Calculated properties

r²SCAN run on Y2FeIr2 [Immm, orthorhombic] finished: cell volume per atom = 19.8 Å³/atom
r²SCAN run on dirubidium acetylide [Pnma, orthorhombic] finished: single-crystal elastic constant C11 = 27.3 GPa, single-crystal elastic constant C12 = 12.8 GPa, single-crystal elastic constant C13 = 17.5 GPa, single-crystal elastic constant C22 = 31.1 GPa, single-crystal elastic constant C23 = 14.5 GPa, single-crystal elastic constant C33 = 29.8 GPa